DFT results

4H-SiC:Cd (P63mc, [Cd] = 3.0×10²¹ cm⁻³, 6.25% of Si sites), uncharged dopants in a regular array, each on a hexagonal site next to 4 carbon atoms, r2SCAN lattice as before doping, 3m symmetry at the dopant, SOC ignored by HSE06 on r2SCAN geometries (remark: not checked against measurements; another form is close in energy, and other methods may prefer it; the valence band edge is ill-defined) → calculated mean energy of the lowest minority-spin impurity band in the gap (above the valence band edge) 0.43 eV, calculated bottom of the lowest minority-spin impurity band in the gap (above the valence band edge) 0.01 eV, calculated top of the lowest minority-spin impurity band in the gap (above the valence band edge) 1.51 eV, filling of the lowest minority-spin impurity band in the gap 85 %, share on Cd of the lowest minority-spin impurity band in the gap 20 %, share on Cd's neighbors of the lowest minority-spin impurity band in the gap 44 %
Zn2SnO4 (P4122) with Ta on 6.25% of the Zn sites (1.5×10²¹ cm⁻³), periodic array of neutral dopants, site beside 6 O, at the undoped r2SCAN lattice, site symmetry 1, no spin-orbit coupling by TASK on r2SCAN geometries (remark: not checked against measurements; its carriers are neither clearly free nor bound) → calculated mean energy of the lowest minority-spin impurity band in the gap (above the valence band edge) 0.13 eV, calculated bottom of the lowest minority-spin impurity band in the gap (above the valence band edge) 0.02 eV, calculated top of the lowest minority-spin impurity band in the gap (above the valence band edge) 0.23 eV, filling of the lowest minority-spin impurity band in the gap 100 %, share on Ta of the lowest minority-spin impurity band in the gap 1 %, share on Ta's neighbors of the lowest minority-spin impurity band in the gap 8 %
GaN (P63mc) at a doping level of 2.7×10²¹ cm⁻³ (6.25% substitution of N by Sn), periodically doped with neutral impurities, r2SCAN cell parameters from before doping, excluding SOC by DFT-r2SCAN (remark: not checked against measurements) → calculated mean energy of the lowest minority-spin impurity band in the gap (above the valence band edge) 0.98 eV, calculated bottom of the lowest minority-spin impurity band in the gap (above the valence band edge) 0.40 eV, calculated top of the lowest minority-spin impurity band in the gap (above the valence band edge) 1.28 eV, filling of the lowest minority-spin impurity band in the gap 100 %, share on Sn of the lowest minority-spin impurity band in the gap 35 %, share on Sn's neighbors of the lowest minority-spin impurity band in the gap 31 %
3C-SiC (F-43m) with Tl on 1.56% of the C sites (7.6×10²⁰ cm⁻³), periodic array of neutral dopants, at the undoped r2SCAN lattice, no spin-orbit coupling by TASK on r2SCAN geometries (remark: not checked against measurements) → calculated mean energy of the lowest minority-spin impurity band in the gap (above the valence band edge) 1.62 eV, calculated bottom of the lowest minority-spin impurity band in the gap (above the valence band edge) 1.48 eV, calculated top of the lowest minority-spin impurity band in the gap (above the valence band edge) 1.89 eV, filling of the lowest minority-spin impurity band in the gap 100 %, share on Tl of the lowest minority-spin impurity band in the gap 31 %, share on Tl's neighbors of the lowest minority-spin impurity band in the gap 25 %